reaction Rh(acac)(cod)* → Rh(acac)* + cod* on Rh(211) precovered with 5.6 Al per nm², 1.78 nm² cell, acac: acetylacetonate, cod: 1,5-cyclooctadiene; r²SCAN+rVV10//rev-vdW-DF2 (remark: the same calculation in rev-vdW-DF2 missed its lab check on clean surfaces' barriers; it may split as it lands; the slab's lower magnetic state isn't used); forward barrier E_a,fwd, referenced to the adsorbed reactant 1.01 eV